Simulation summary

Crystal, Space group, Theory, Result
AlBiBaS4, P2_1/m, r2SCAN+rVV10, hole mass (along b) 0.52 m_e; hole mass (at 19° from the normal to the ab plane) 2.8 m_e; hole mass (at 19° from a) 8.2 m_e
AcCu2NaF8, I422, DFT-r2SCAN, hole mass (in the ab plane) 43 m_e
ordered LiTa0.75Nb0.25O3, R3, DFT-r2SCAN, hole mass (in the ab plane) 3.2 m_e; hole mass (along c) 7.0 m_e
NaNiF4, P21/c, r2SCAN+U, hole mass (along c) 2.5 m_e; hole mass (along b) 5.0 m_e